DFT results

B on Si's site near the interface of pseudomorphic Si0.75Ge0.25 on Si(001), 7.6 Å into the Si0.75Ge0.25 from interface 1 by r2SCAN (remark: one site in one model; shallow levels aren't counted) => stable charge state q for E_F anywhere in the Si0.75Ge0.25 band gap -1 e